Simulation summary

r2SCAN+rVV10 predicts that the reaction HCl(g) → HCl(surface, split or whole) on HCl/α-Al2O3(0001) adsorption system (2.9 molecules nm⁻², initially clean surface) (1.37 nm² supercell) (remark: not checked against measurements) has a coverage-averaged reaction energy, 0 → this coverage of -2.19 eV and an average reaction energy from 0.7 per nm² to this coverage of -2.17 eV.
rev-vdW-DF2//r2SCAN+rVV10 predicts that the reaction OH(surface) + HCl(g) → Cl(surface) + H2O(g) on fully Si–OH terminated 4H-SiC(0001) (one OH per top Si) after Cl replaces 3.1 × 10¹⁴ OH per cm² (0.98 nm² supercell) (remark: r2SCAN+rVV10 missed its lab check on metals; on the hexagonally stacked one of this polytype's two terraces; the starting surface has a lower form) has a coverage-averaged reaction energy, 0 → this coverage of 0.40 eV and an average reaction energy from 1.0 per nm² to this coverage of 0.41 eV.
rev-vdW-DF2//r2SCAN+rVV10 gives the reaction 1/2 O2(g) → O(surface) on O-covered Cu(110) at a coverage of 11.2 O atoms/nm², starting from the clean surface (0.72 nm² supercell) (remark: r2SCAN+rVV10 missed its lab check; a rebuilt layer, which a real surface needn't reach; r2SCAN+rVV10's magnetism here may be an artefact) a coverage-averaged reaction energy, 0 → this coverage of -1.69 eV and an average reaction energy from 8.4 per nm² to this coverage of -1.13 eV.
HSE06//r2SCAN+rVV10 predicts that the reaction Cl(g) → Cl(surface) on initially bare AlN(10-10), after adsorbing 13.0 Cl per nm² (0.93 nm² cell) (remark: not checked against measurements; a rebuilt layer, which a real surface needn't reach) has a coverage-averaged reaction energy, 0 → this coverage of -2.37 eV.
r2SCAN+rVV10 gives the reaction OH(surface) + 1/2 F2(g) → F(surface) + 1/2 O2(g) + 1/2 H2(g) on rearranged form of amorphous InGaZnO4 with OH, after replacing 1.7 OH per nm² by F (1.16 nm² cell) (remark: not checked against measurements; one patch of a glass that a learned potential made) a coverage-averaged reaction energy, 0 → this coverage of -0.67 eV.
RPBE//r2SCAN+rVV10 predicts that the reaction H2O(g) → O(surface) + H2(g) on initially bare Ru(10-10), after adsorbing 2.2 O per nm² (0.92 nm² cell) (remark: r2SCAN+rVV10 missed its lab check; r2SCAN+rVV10's magnetism here may be an artefact) has a coverage-averaged reaction energy, 0 → this coverage of -0.05 eV.
HSE06//r2SCAN+rVV10 predicts that the reaction HBr(g) → HBr(surface, split or whole) on (-111) surface of monoclinic ZrO2, bare at first, then loaded with 3.0 HBr per nm² (1.33 nm² supercell) (remark: not checked against measurements; a rebuilt layer, which a real surface needn't reach) has a coverage-averaged reaction energy, 0 → this coverage of -1.68 eV and an average reaction energy from 1.5 per nm² to this coverage of -1.50 eV.
RPBE//r2SCAN+rVV10 predicts that the reaction HCl(g) → Cl(surface) + 1/2 H2(g) on Cl adsorbed on clean TiN(100), coverage 8.4 nm⁻² (0.71 nm² supercell) (remark: not checked against measurements) has a coverage-averaged reaction energy, 0 → this coverage of -0.72 eV.